Computed values

HSE06 (partly with r2SCAN force constants) + T-matrix and Boltzmann transport gives Ge on Ga's site in zinc-blende GaSb (F-43m) (charge +1, no free-carrier scattering) (remark: the same calculation in r2SCAN missed its lab check on dopants that give free carriers; the defect's scattering is probably a little low; the change in the bonds probably reaches beyond the atoms calculated) a lattice thermal conductivity at 300 K (1e17 defects/cm³) of 40.8 W/(m K), a lattice thermal conductivity at 300 K (1e18 defects/cm³) of 40.8 W/(m K), a lattice thermal conductivity at 300 K (1e19 defects/cm³) of 40.5 W/(m K), a lattice thermal conductivity at 300 K (1e20 defects/cm³) of 38.6 W/(m K) and a lattice thermal conductivity at 300 K (1e21 defects/cm³) of 29.6 W/(m K).

r2SCAN+rVV10 predicts that COS adsorbate on a fluorinated m-HfO2(-111) slab, 18.3 F atoms/nm² (coverage 0.76 per nm², intact) (remark: the surface is metastable, as it has a lower form; a bond of the surface opens) has a net Bader charge on the adsorbate of 0.05 e and a vacuum level shift on adsorption of -0.44 eV.

harmonic transition-state theory on r2SCAN+rVV10//rev-vdW-DF2 gives cyclo[CH(SiH2)CHCHCHCH]* -> cyclo[CH(SiH)CHCHCHCH]* + H* on Si-terminated NiSi2(111) (remark: the same calculation in rev-vdW-DF2 missed its lab check on barriers; the saddle has no imaginary mode on a rigid slab; the barrier may be too low, as DFT didn't follow the whole path) a log10 of the forward rate constant in s⁻¹ (200 °C) of 3.0, a log10 of the forward rate constant in s⁻¹ (300 °C) of 4.7, a log10 of the forward rate constant in s⁻¹ (400 °C) of 5.8 and a log10 of the backward rate constant in s⁻¹ (300 °C, per site at unit coverages) of 4.3.

harmonic transition-state theory on rev-vdW-DF2 predicts that the surface reaction CHC(ads) → CH(ads) + C(ads) on nitrogen-covered Ru(0001) (3.9 N atoms/nm²) (1.02 nm² cell) (remark: this method missed its lab check on clean surfaces' barriers; the layer rearranges into a higher form than its reference, and a lower one may exist; the search may have missed a lower arrangement of the layer) has a log10 of the forward rate constant in s⁻¹ (200 °C) of 0.4, a log10 of the forward rate constant in s⁻¹ (300 °C) of 2.6, a log10 of the forward rate constant in s⁻¹ (400 °C) of 4.1 and a log10 of the backward rate constant in s⁻¹ (300 °C, per site at unit coverages) of 5.3.

transition-state theory on optB88-vdW//r2SCAN+rVV10 predicts that HfCl4 adsorbed on a full inhibitor layer of butylphosphonic acid (bound by BuPO3H2 → PC4H10O3* + H*; 3.8 per nm²) on bare C54 TiSi2(001) surface (1.57 nm² cell, gas at 10 Pa) (remark: not checked against measurements; the slab has a lower form; with estimated vibrations) has a log10 of the equilibrium fractional coverage by the intact molecule, ignoring reactions (250 °C) of -1.1.

DFT (PBEsol) gives the θ-CuAl2/C/θ-CuAl2 stack ((110) leads, Al-terminated bottom lead, Al2-terminated top lead, 11.5 C atoms/nm²) (listed from the bottom up, close-packed rows parallel) (remark: the same calculation in r2SCAN missed its lab check; an idealized interface; the parted faces rebuild; a lower structure may exist) a work of separation (at the weakest cut) of 2.56 J/m².

HSE06 on r2SCAN+rVV10 geometries gives a stack of MoS2, MoS2 and WS2 (bottom to top) in AbA BcB CaC stacking (sites lettered from the bottom, anions in capitals, strained to a common lattice) (remark: not checked against measurements) a share of the conduction band minimum on layer 2 from the bottom of 0.00 % and a share of the conduction band minimum on layer 3 from the bottom of 0.00 %.

LAK on r2SCAN geometries predicts that an O atom (bonded to 1 In, 2 Ga and 1 Zn; 3.44 Å from the defect) at an O vacancy (charge +2; the missing O was bonded to 2 In and 2 Zn; nearest metals Zn at 1.6 Å, Zn at 1.9 Å, In at 2.5 Å, In at 2.6 Å and Ga at 3.0 Å) in InGaZnO4 quenched into the amorphous state at 270 K ps⁻¹ (remark: such values missed their lab check; a learned potential made the glass; includes a lasting rearrangement of the glass) has a quadrupole coupling C_Q of ¹⁷O of 2.57 MHz.

LAK ΔSCF on r2SCAN geometries gives an O atom (of a hydroxyl; neighbours Zn at 2.07 Å (which has 4 O), In at 2.12 Å (5 O); H at 0.981 Å; 0.98 Å from the defect) at interstitial H (charge +1; as a hydroxyl; nearest metals Zn at 2.4 Å, In at 2.7 Å, In at 2.7 Å, In at 2.7 Å and Ga at 3.4 Å) in In-Ga-Zn oxide (amorphous, 3:1:2 metal atomic ratio) (remark: a learned potential made the glass; without the cell's charged background, about 0.2 eV higher per unit of positive charge) a core-level O 1s binding-energy shift (relative to its element's mean in the defect-free film) of 1.46 eV.

scalar-relativistic Hartree-Fock gives the Ti–Au pair (neutral atoms, isolated) (lowest electronic state found, relative to the separate atoms) (remark: not checked against measurements) an interaction energy (0.3 Å apart) of 9752.1 eV, an interaction energy (0.35 Å apart) of 6530.6 eV, an interaction energy (0.4 Å apart) of 4475.2 eV, an interaction energy (0.45 Å apart) of 3149.0 eV, an interaction energy (0.5 Å apart) of 2280.8 eV and an interaction energy (0.6 Å apart) of 1270.4 eV.

DD-r2SCAN predicts that the O self-interstitial in cubic yttrium(III) oxide (Ia-3) (in its lowest form at each charge) (remark: the supercell may bias an open shell's anisotropy; not checked against measurements) has a slope of the formation energy with tensile biaxial strain in the (001) plane (charge +1, Fermi level at the valence band top, minimum over orientations) of -101 meV/%, a slope of the formation energy with tensile biaxial strain in the (001) plane (charge +1, Fermi level at the valence band top, maximum over orientations) of -50 meV/%, a slope of the formation energy with tensile strain under uniaxial stress along [110] (charge +1, Fermi level at the valence band top, minimum over orientations) of -81 meV/% and a slope of the formation energy with tensile strain under uniaxial stress along [110] (charge +1, Fermi level at the valence band top, maximum over orientations) of -2 meV/%.

r2SCAN+rVV10 gives the reaction RuO4 → RuO3* + O* (dissociative adsorption) on bare Mo(110) (1.12 nm² cell) (remark: not checked against measurements; other bonds change too) a reaction energy (from the separated reactants to the product) of -10.21 eV.